{"compound": "Ni in place of one Ti atom 4.6 Å below the Si/Ti-terminated C54-TiSi2(131) surface", "system": "axes a < b < c", "method": "BEEF-vdW on rescaled rev-vdW-DF2 geometries", "remark": "the same calculation in rev-vdW-DF2 missed its lab check on pure metals", "substitution energy relative to bulk Ti and ferromagnetic bulk Ni [eV]": 1.69}
{"compound": "Ir in place of one Rh atom in the top plane of the stepped Rh(211) surface", "method": "RPBE on rescaled rev-vdW-DF2 geometries", "remark": "the same calculation in rev-vdW-DF2 missed its lab check on pure metals", "Ir_Rh defect formation energy with chemical potentials from solid Ir and solid Rh [eV]": 0.26, "energy change on moving the impurity to this site from an equivalent site 4.5 Å below the surface [eV]": 0.34}
{"compound": "Ta_Ru defect 2.3 Å below the Ru(10-11) surface", "method": "RPBE on rescaled rev-vdW-DF2 geometries", "remark": "the same calculation in rev-vdW-DF2 missed its lab check on pure metals", "Ta_Ru defect formation energy with chemical potentials from solid Ta and solid Ru [eV]": -1.02, "energy change on moving the impurity to this site from an equivalent site 4.4 Å below the surface [eV]": -0.27}